First-principles data

rev-vdW-DF2//r2SCAN+rVV10 gives the etch step (*N)2(*NH)SiF + H2O(g) → (*N)2SiF(OH)···*NH2 (H2O adding across the Si-N back bond (to *NH); biaxially strained by +2%) on β-Si3N4(0001) with 6.0 × 10¹⁴ NH2/cm² and 6.0 × 10¹⁴ NH/cm² (1.56 nm² cell) (remark: not checked against measurements) an energy change on adsorption of the intact reactant (negative if bound) of -0.41 eV and a reaction energy from separated reactants to product of 0.53 eV.

r2SCAN+rVV10 gives clean alpha-phase MoO3(010) substrate after O2 adsorption (coverage 0.77 per nm², intact) (remark: not checked against measurements) an adsorption energy E_ads (negative = exothermic) of -0.14 eV.

harmonic transition-state theory on optB88-vdW//rev-vdW-DF2 gives the surface reaction Al(C2H5)3Cl* + TiCl3* → Al(C2H5)2Cl* + Ti(C2H5)Cl3* on the Al-terminated γ-TiAl(110) surface (remark: the same calculation in rev-vdW-DF2 missed its lab check on barriers; the barrier may be too low, as DFT didn't follow the whole path) a base-10 logarithm of the per-site forward rate constant in s⁻¹ at 200 °C and unit coverages of 9.0, a base-10 logarithm of the per-site forward rate constant in s⁻¹ at 300 °C and unit coverages of 9.6, a base-10 logarithm of the per-site forward rate constant in s⁻¹ at 400 °C and unit coverages of 10.1 and a 300 °C reverse rate constant per site at unit coverages, log10(k/s⁻¹) of 5.5.

HSE06 hybrid DFT gives O interstitial in 10:1:1 (In:Ga:Zn) amorphous In-Ga-Zn oxide (at a site where it rests at charge 0 as a peroxide ion, with O bonded to In at 2.24 Å, Ga at 2.26 Å, In at 2.27 Å, and O bonded to In at 2.14 Å, In at 2.29 Å, Fermi level at the conduction band minimum, against ½O2) (remark: a learned potential made the glass; not checked against measurements, and a related check on crystals missed; a single hole may be bound too weakly; one site in one model) a formation energy at charge -1 of 0.84 eV.

rev-vdW-DF2//r2SCAN+rVV10 predicts that the reaction O-H* + HfCp(NMe2)3 → O-Hf(C5H5)(NMe2)2* + HNMe2 (HfCp(NMe2)3 = (cyclopentadienyl)tris(dimethylamido)hafnium) at a full inhibitor layer of butyltrihydroxysilane (bound by Si(nBu)(OH)3 + H* → SiC4H11O2* + H2O; 2.8 per nm²) on amorphous SiO2 with 4.1 OH/nm² (1.45 nm² cell) (remark: not checked against measurements; one patch of a glass that a learned potential made; the slab has a lower form) has a reaction energy with the products still adsorbed, referenced to the separated reactants of 0.41 eV.

rev-vdW-DF2 gives dissociation of adsorbed CH3CHCHC into CH2CHCHC* and H* on Al-terminated RuAl(100) (remark: not checked against measurements) a ΔE of reaction with adsorbates at infinite separation of 0.32 eV.

r2SCAN (VASP) predicts that aluminum occupying the silicon site at a single Shockley fault with (3,1) stacking on the (0001) plane of SiC (P63mc, No. 186) (4H polytype, Zhdanov numbers counted towards the Si face, charge -1) (remark: not checked against measurements; uncertain by about 0.005 eV from the potential step across the fault) has a segregation energy (on the site nearest the fault plane, negative if bound, from the bulk's hexagonal site, from the side of the polar fault on which the guest's energy is lower) of 0.012 eV and a segregation energy (on the lowest site near the fault, negative if bound, from the bulk's hexagonal site, from the side of the polar fault on which the guest's energy is lower) of -0.064 eV.

r2SCAN meta-GGA gives Al_Ga at the PSF on the (11-20) plane in GaN (P63mc, No. 186) (with a shift of 1/2[1-101], charge 0) (remark: not checked against measurements) a segregation energy at the site closest to the fault plane (negative = bound) of 0.019 eV and a minimum segregation energy among sites near the fault, negative if attractive of -0.055 eV.

r2SCAN meta-GGA gives an isolated 1.36 nm thick (110) slab of WSi2 (I4/mmm, No. 139) (6 atomic layers, 300 K, current along [1-1-1], by projection on atomic spheres) a layer-resolved ballistic conductance fraction (layer 1 from the top, mixed W–Si plane) of 29.7 %, a layer-resolved ballistic conductance fraction (layer 2 from the top, mixed W–Si plane) of 10.0 % and a layer-resolved ballistic conductance fraction (layer 3 from the top, mixed W–Si plane) of 10.2 %.

DFT (PBEsol) predicts that an adsorbed Sc atom on Si-terminated ScSi(110) (CrB type) (ideal cut, lowest-energy termination) (remark: the same calculation in r2SCAN missed its lab check on pure metals' adatoms; uses lower magnetic states in which it wasn't relaxed; this ideal face wouldn't be stable in equilibrium) has a hopping barrier along [001] of 1.05 eV and a migration barrier perpendicular to [001] of 1.44 eV.

HSE06 hybrid DFT predicts that Bi(In) in ordered In0.125Al0.875N (Cm, No. 8) (an ordered alloy) has a zero-phonon line for electron capture in charge state +2 of 2.55 eV, a lattice reorganization energy λ (e⁻ capture, initial q = +2) of 0.80 eV, an average phonon energy for electron capture in charge state +2 of 87 meV, a lower-bound Huang-Rhys factor for capture of an electron by the defect with charge +2 of 9.2, a classical barrier height Eb for radiationless electron capture at defect charge +2 of 0.96 eV and a luminescence band maximum for radiative capture of an electron by the defect with charge +2 of 1.75 eV.

PBEsol on r2SCAN+rVV10 geometries predicts that an unsupported (011) nanosheet comprising 8 cationic layers of orthorhombic Pca21-HfO2 (polar axis c, 1×2 cell, with 1 × (O²⁻ added on the positive face and O²⁻ taken off on the negative face) per 74 Å² cell) (remark: not checked against measurements) has a surface energy per unit area (mean of both faces) of 1.6 J/m², an energy measured from that of the bulk P21/c monoclinic structure of 525.6 meV per cation, an E(parent bulk) − E(monoclinic P21/c bulk) of 60.0 meV per cation and a vacuum level step across the film (positive-polarization side minus negative-polarization side) of -0.21 eV.